Calculated properties

| Crystal | Space group | Case | Functional | Remark | Result |
|---|---|---|---|---|---|
| Si2N2O | Cmc21 | Ti on Si's site, net spin 1 μB at charge -1 and 2 μB at charge -2 | DFT-r2SCAN | one charge is never the lowest (negative U); the spin is unsure; one charge would lose its carrier to a band; this method missed its lab check | transition level ε(1−/2−) measured from the VBM 5.85 eV; transition level ε(1−/2−) measured down from the CBM -0.22 eV |
| luzonite Ga₀.₇₅Al₀.₂₅As | - | Au replacing Al, atomically ordered alloy | DFT-HSE06 | not converged with the cell's size; spin-orbit coupling matters here, and is left out; less sure for a partly filled d or f shell; a lower state may be missing | transition level ε(0/1−) measured from the VBM 0.44 eV; transition level ε(0/1−) measured down from the CBM 1.23 eV |
| paired Nb_W and F_Se substitutionals at adjacent sites in free-standing monolayer 2H-WSe₂ | - | - | dielectric-dependent range-separated hybrid r2SCAN | such values missed their lab check | transition level ε(0/1−) measured from the VBM 2.13 eV; transition level ε(0/1−) measured down from the CBM 0.45 eV; (0/-1) charge transition level relative to the vacuum level -3.64 eV |
| an extra Ir atom in amorphous ZrSiO4 | - | mean over cells' lowest sites | PBEsol on r2SCAN geometries | not checked against measurements; a learned potential made the glass | transition level ε(3+/1+) measured from the VBM 1.19 eV; transition level ε(1+/1−) measured from the VBM 2.71 eV |
| β-Si3N4 | P63/m | B on Si's site next to Ge on Si's site, in its lowest form at each charge | DFT-r2SCAN | not checked against measurements | transition level ε(0/1−) measured from the VBM 0.38 eV; pressure coefficient of the (0/-1) charge transition level with respect to the valence band edge -1 meV/GPa; linear pressure coefficient of E_CBM − ε(0/-1) 15 meV/GPa |
| alpha-Al2O3 | R-3c | As on O's site | DFT-HSE06 | the host's gap may be too narrow; not checked against measurements | transition level ε(4+/3+) measured from the VBM 2.98 eV; transition level ε(4+/3+) measured down from the CBM 5.14 eV |
| bixbyite diindium trioxide | - | complex formed by N replacing O and interstitial H, spin-polarized, total moment 1 μB at charge state +3 and 0 μB at charge state +2, not the lowest-energy structure but a metastable one at charge state +3 | DFT-HSE06 | it has rearranged away from the named sites; one charge is never the lowest (negative U); the pair isn't bound at some charges | transition level ε(3+/2+) measured from the VBM 0.61 eV; transition level ε(3+/2+) measured down from the CBM 1.99 eV |
| ordered ZnSe₀.₂₅S₀.₇₅ | P4̄3m, No. 215 | interstitial H, atomically ordered alloy | G0W0 from r2SCAN + r2SCAN relaxation energies | a lower state may be missing; the host's gap may be too narrow; not converged with the cell's size; not checked against measurements | transition level ε(1+/1−) measured from the VBM 2.15 eV |
| MgAl2O4 spinel | Fd-3m | Si on Al's site | DD-RSH-CAM | a lower state may be missing; the host's gap may be too wide; this method missed its lab check | transition level ε(1+/1−) measured from the VBM 8.40 eV; transition level ε(1+/1−) measured down from the CBM 0.83 eV |
| Sb_i in a-Si:H ([H] = 10 at.%) | - | ground-state site in each structural model, averaged over models | DFT-r2SCAN | not checked against measurements; a learned potential made the glass; a charge between them is left out, as it didn't stay on the guest | transition level ε(1+/1−) measured from the VBM 0.61 eV |
| wurtzite cadmium monosulfide | P6₃mc, No. 186 | Rh replacing Cd | r2SCAN+rVV10 with HSE06 band edges | less sure for a partly filled d or f shell | transition level ε(1+/0) measured from the VBM 0.66 eV; transition level ε(1+/0) measured down from the CBM 1.57 eV |
| α-quartz germanium(IV) oxide | P3₁21, No. 152 | Se replacing O | r2SCAN with HSE06 band edges | a charge may not be stable; the host's gap may be too narrow | transition level ε(2+/1+) measured from the VBM 1.42 eV; transition level ε(2+/1+) measured down from the CBM 4.07 eV |